DFT results

At the HSE06@PBE level, Ta3SbO10 (P4mm, #99) shows a calculated smallest direct gap of 3.466 eV.
At the DFT (PBEsol) level, Ba2SrTi3O9 (Pm, #6) shows a volume of 12 Å³/atom.
At the r2SCAN meta-GGA level, CdScS2Cl (P2/m, #10) shows a mean distance from the Sc site to its 4 nearest neighbours of 2.517 Å.
At the DFT-LDA level, a two-dimensional crystal of zirconium ditelluride (remark: without LO-TO splitting) shows a highest zone-center phonon frequency of 219 cm-1.